| crystal | symmetry | theory | remark | formation energy [eV/atom] | experiment |
|---|---|---|---|---|---|
| Sc3YAs3S | Amm2, orthorhombic | HSE | - | -1.79 | - |
| Zr2Hf3Sc | P-62m, hexagonal | PBEsol+SOC | doubtful: it includes the strain energy of another functional's geometry | -0.01 | - |
| PtTi3B4 | Pmmm, orthorhombic | PET-OMat-S (machine-learned potential) | - | -0.98 | - |
| ordered MgAg2SiSe2.5S1.5 | P1, triclinic | r²SCAN | - | -0.68 | - |
| Al8HfY3 | P3m1, trigonal | r2SCAN+SOC | - | -0.54 | - |
| ZnAu2Sc3 | P4/mmm, tetragonal | HSE | - | -0.71 | - |
| ZnPtHfMg | F-43m, cubic | BEEF-vdW | - | -0.61 | - |
| Zn6In3MgCa2 | I4mm, tetragonal | r²SCAN | - | -0.09 | - |
| ZnIn6SnN8 | P-42m | PET-OMat-S (machine-learned potential) | - | 0.05 | - |
| AgTcF6 | R-3, rhombohedral | LDA | doubtful: it includes the strain energy of another functional's geometry | -1.93 | - |
| VHf3N4 | Pmm2, orthorhombic | r2SCAN+rVV10 | - | -1.79 | - |
| indium(II) selenide | I4/mcm, tetragonal | GGA-PBEsol | - | -0.41 | InSe (phase not stated): formation enthalpy = -118 kJ/mol, or -0.6115 eV/atom (powder, 298.15 K, uncertainty 13 kJ/mol, auxiliary data not documented, oxygen combustion calorimetry) |
| Ti2Ta2N3 | I4/mmm | vdW-DF-cx | doubtful: it includes the strain energy of another functional's geometry | -1.69 | - |
| PdBa | R-3m, rhombohedral | HSE | - | -0.61 | - |
| Mg2Cd5Te7 | R3m | vdW-DF-cx | doubtful: it includes the strain energy of another functional's geometry | -0.46 | - |
| NbCoPb | F-43m | LDA | - | -0.06 | - |